non-crystalline SiO2 of normal mass density from a bond-switching simulation, one CO molecule, at one cell's bottleneck, in a ring of 8 Si and 8 O atoms, centred 2.41 Å from the nearest atom of the undisturbed glass, closest contact C to O 2.49 Å by r2SCAN on r2SCAN+rVV10 geometries (remark: not checked against measurements; the glass is a bond-switching model) => barrier to permeation (highest point of the easiest path through the glass, relative to the free gas) 0.90 eV, barrier to diffusion (highest point of the easiest path through the glass, relative to the lowest site) 0.97 eV
gaseous TaCl5(CO) by PBE0-D3(BJ) => shortest Ta-Cl distance (centre to ligand) 2.254 Å, longest Ta-Cl distance (centre to ligand) 2.322 Å, Ta-C distance (centre to ligand) 2.359 Å, intrinsic atomic orbital charge on the central Ta 1.24 e, Bader charge on the central Ta 2.64 e
amorphous In-Ga-Zn oxide (In:Ga:Zn = 3:1:2), Zn atom (neighbours O at 1.96, 1.97 and 1.99 Å; H at 1.70 Å; nearest metal Ga at 2.98 Å; 1.7 Å from the defect) at an O vacancy holding two H (charge +2; as one H on metal and a hydroxyl; the missing O was bonded to 1 In, 1 Ga and 2 Zn; nearest metals Zn at 1.7 Å, Ga at 2.0 Å, Zn at 2.1 Å, In at 3.0 Å and Ga at 3.4 Å) by HSE06 ΔSCF on r2SCAN geometries (remark: not checked against measurements; a learned potential made the glass; includes a lasting rearrangement of the glass; without the cell's charged background, about 0.2 eV higher per unit of positive charge) => core-level Zn 2p binding-energy shift (relative to its element's mean in the defect-free film) 0.63 eV
rutile TiO2 [P42/mnm], Al on Ti's site, charge +1, spin 1, about Cs symmetry, nucleus: O with 1 Al at 1.95 Å and 2 Ti at 2.15 Å, with the most spin, mean of 2 alike by DD-PBE0 on HSE06 geometries => isotropic ¹⁷O hyperfine coupling a -20.3 MHz, axial ¹⁷O hyperfine coupling b (A∥ = a + 2b) -60.9 MHz, quadrupole coupling eQVzz/h of ¹⁷O -12.9 MHz, net spin on the atom (in its Voronoi cell) 0.813 electrons
sublimation Cu2(C10H19N2)2(s) → Cu2(C10H19N2)2(g) (C10H19N2 has SMILES CC(C)(C)N=C1CCC(C)(C)[N-]1), molecular crystal, space group P21/c, 2 formula units per primitive cell by r2SCAN-D4//rev-vdW-DF2 (remark: the same calculation in rev-vdW-DF2 missed its lab check on differences between like compounds) => static sublimation energy (no vibrations) 142.7 kJ/mol, sublimation enthalpy at 298 K 139.8 kJ/mol, D4 dispersion part of the static sublimation energy 97.2 kJ/mol
h-BN [P63/mmc], Bi on B's site, in the growth that favours it most, with chemical potentials relative to the elements of 0 eV for Bi and -1.77 eV for B by r2SCAN+rVV10 with HSE06 band edges (remark: not converged with the cell's size; an unsure finite-size correction; not checked against measurements) => formation energy with Fermi level at valence band top (charge -3) 21.39 eV
[MnF2(OH)(H2O)]⁻(aq), distorted tetrahedral, sextet by B3LYP-D4/C-PCM with no outer waters => O-H bond length of the most positive H 0.971 Å, zero-point energy 98.3 kJ/mol, coordination number of Mn 4
Pt(MeCp)Me3 adsorbed on fluorinated monoclinic HfO2(-111), with 18.3 F per nm², coverage 0.76 per nm², intact by r2SCAN+rVV10 (remark: the surface is metastable, as it has a lower form; a bond of the surface opens) => net Bader charge on the adsorbate 0.11 e, vacuum level shift on adsorption -0.48 eV